Calculated properties

- PtInF6 in C2/m, no. 12, 2D slab, 2-layer stack: MVS calculated electronic band gap 0.00 eV
- stannite Cu2HgGeTe4: DFT-PBEsol bulk modulus B 54 GPa
- CdInSbS in R3m, no. 160, (11-20) facet, 6.6-Å-thick slab: TM IP 5.15 eV
- CoPd in P-6m2, no. 187, (11-20) facet, 6.6-Å-thick slab: DFT-HSE06 (remark: doubtful: the cells may be in different spin or electronic states, so their differences needn't come from the stated change) density of states within about 0.2 eV of the Fermi energy 0.214 states/eV per atom, spin polarization near the Fermi level 29.06 %
- Ru2Si in C2/m, no. 12, (001) facet, 21.7-Å-thick slab: DFT-PBEsol density of states within about 0.2 eV of the Fermi energy 0.698 states/eV per atom
- Pt3Au in P4/mmm, In substituting for Au, 12.5% In: r2SCAN+rVV10 density of states within about 0.4 eV of the Fermi energy 1.146 states/eV per atom
- Ru6Ge2Si in P-62m, no. 189: DFT-r2SCAN E_f -0.07 eV per atom
- MnPtCuAl, (110) film, about 11 Å thick: HISS total magnetic moment per atom 1.12 μB per atom